RuIn3 (P42/mnm), +3% uniaxial strain along [001] by r2SCAN => harmonic mean of the directional hole effective masses 0.324 m₀, E_strain 5.034 meV per atom, axial stress under uniaxial loading (tensile positive) 2.459 GPa
hexagonal LiSrP (P-62m, No. 189) by r2SCAN+rVV10 => harmonic mean of the directional hole effective masses 0.334 m₀
CuAu-ordered GaAs0.5P0.5 by WC => harmonic mean of the directional hole effective masses 0.139 m₀
CrO3 (Ama2), -3.6% biaxial strain in the (001) plane by vdW-DF2 (remark: doubtful) => harmonic mean of the directional hole effective masses 2.636 m₀
orthorhombic ordered Sn0.5Ge0.5O (Pmn21, No. 31) by rev-vdW-DF2 => harmonic mean of the directional hole effective masses 0.647 m₀
SnHfO3 (R-3) by LDA => harmonic mean of the directional hole effective masses 0.531 m₀
monoclinic SnSSe (Cc, No. 9), +1.6% strain along [010], no Poisson relaxation by LDA (remark: doubtful) => harmonic mean of the directional hole effective masses 0.523 m₀
monoclinic Li2H2OS (Pm, No. 6) by PBEsol+U (remark: doubtful) => harmonic mean of the directional hole effective masses 0.787 m₀